DFT results

| compound | system | functional | remark | result |
|---|---|---|---|---|
| [Ti(C4H5O4)(OH)3(H2O)] (solvent: water) | distorted octahedral, singlet, ligand bound by 2 carboxyl O, protonated at carboxyl O; ligand, in any protonation state: succinate | B3LYP-D4/C-PCM with no outer waters | - | O-H bond distance (most positive H) 0.974 Å; E_ZPE 415.7 kJ/mol; CN_Ti 6 |
| aqueous species VO(O2)2(OH)²⁻ | roughly pentagonal pyramidal, singlet, ligand bound by 4 O; ligand, in any protonation state: peroxide | B3LYP-D4/C-PCM with no outer waters | - | O-H bond distance (most positive H) 0.968 Å; E_ZPE 72.5 kJ/mol; CN_V 6 |
| [Sb(C2H4NO2)(OH)2(H2O)] (solvent: water) | roughly square pyramidal, singlet, ligand bound by 1 amine N and 1 carboxyl O; ligand, in any protonation state: glycinate | B3LYP-D4/C-PCM with no outer waters | - | O-H bond distance (most positive H) 0.970 Å; E_ZPE 309.3 kJ/mol; CN_Sb 5 |
| aqueous [Ru(C6H8N3O2)(H2O)3]²⁺ | octahedral, doublet, ligand bound by 1 amine N, 1 carboxyl O and 1 ring N, protonated at ring N; ligand, in any protonation state: L-histidinate | B3LYP-D4/C-PCM with no outer waters | - | O-H bond distance (most positive H) 0.973 Å; E_ZPE 607.1 kJ/mol; CN_Ru 6 |
| [Ni(C6H4O2)(H2O)4] (solvent: water) | octahedral, triplet, ligand bound by 2 phenolic O; ligand, in any protonation state: catecholate | B3LYP-D4/C-PCM with no outer waters | a structure keeps a stray imaginary mode | O-H bond distance (most positive H) 0.971 Å; E_ZPE 481.8 kJ/mol; CN_Ni 6 |
| aqueous [Ca(C4H4O6)(H2O)5] | dodecahedral, singlet, ligand bound by 2 alcohol OH and 1 carboxyl O, protonated at coordinated alcohol O ×2; ligand, in any protonation state: L-tartrate | B3LYP-D4/C-PCM with no outer waters | - | O-H bond distance (most positive H) 0.969 Å; E_ZPE 552.2 kJ/mol; CN_Ca 8 |
| aqueous [NiF4(H2O)2]²⁻ | distorted octahedral, triplet | B3LYP-D4/C-PCM with no outer waters | a species may have a lower form | O-H bond distance (most positive H) 0.970 Å; E_ZPE 142.7 kJ/mol; CN_Ni 6 |
| Ce(HO2)(H2O)7³⁺ (aq) | distorted capped square antiprismatic, singlet, ligand bound by 1 O and 1 OH, protonated at coordinated O; ligand, in any protonation state: peroxide | B3LYP-D4/C-PCM with no outer waters | - | O-H bond distance (most positive H) 0.972 Å; E_ZPE 484.7 kJ/mol; CN_Ce 9 |
| aqueous [Ru(HO2)(OH)4(H2O)]⁻ | octahedral, triplet, ligand bound by 1 O, protonated at O; ligand, in any protonation state: peroxide | B3LYP-D4/C-PCM with no outer waters | - | O-H bond distance (most positive H) 0.973 Å; E_ZPE 248.3 kJ/mol; CN_Ru 6 |
| [GaCl2(OH)(H2O)2] (solvent: water) | five-coordinate TBP, S = 0 | B3LYP-D4/C-PCM with no outer waters | - | O-H bond distance (most positive H) 0.973 Å; E_ZPE 172.1 kJ/mol; CN_Ga 5 |
| C3H8NO2⁺ in water | singlet, protonated at amine N and carboxyl O; ligand, in any protonation state: β-alaninate | B3LYP-D4/C-PCM with no outer waters | - | O-H bond distance (most positive H) 0.977 Å; E_ZPE 321.2 kJ/mol |
| [SbF3(H2O)2] (solvent: water) | roughly square pyramidal, singlet | B3LYP-D4/C-PCM with no outer waters | - | O-H bond distance (most positive H) 0.972 Å; E_ZPE 136.2 kJ/mol; CN_Sb 5 |
| [Ta(C4H5NO4)(OH)3] (solvent: water) | distorted octahedral, singlet, ligand bound by 1 amine N and 2 carboxyl O; ligand, in any protonation state: L-aspartate | B3LYP-D4/C-PCM with no outer waters | - | O-H bond distance (most positive H) 0.969 Å; E_ZPE 366.6 kJ/mol; CN_Ta 6 |
| aqueous [SnCl(OH)(H2O)2] | seesaw, singlet | B3LYP-D4/C-PCM with no outer waters | - | O-H bond distance (most positive H) 0.972 Å; E_ZPE 157.4 kJ/mol; CN_Sn 4 |
| aqueous [Ta(OH)3(H2O)3]²⁺ ion | six-coordinate, distorted octahedral, singlet spin state | B3LYP-D4/C-PCM with no outer waters | - | O-H bond distance (most positive H) 0.973 Å; E_ZPE 291.9 kJ/mol; CN_Ta 6 |
| HO2⁻ dissolved in water | singlet, protonated at O; ligand, in any protonation state: peroxide | B3LYP-D4/C-PCM with no outer waters | - | O-H bond distance (most positive H) 0.971 Å; E_ZPE 34.9 kJ/mol |